We ran a mean-field microkinetic model on RPBE//rev-vdW-DF2 (worse than guessing on published processes) on Ru growth on Ru(0001) by thermal ALD, half-cycle A: RuO4, half-cycle B: (CH3)3CNH2 (doses: 10 Pa for 2 s then 100 Pa for 10 s, with 5 s purges) (remark: this model missed its lab check; no growth of Ru; that may be false, as this functional puts deposition too far uphill) and found that its net areal density of Ru atoms added per cycle at 100 °C is 0.00 atoms/nm².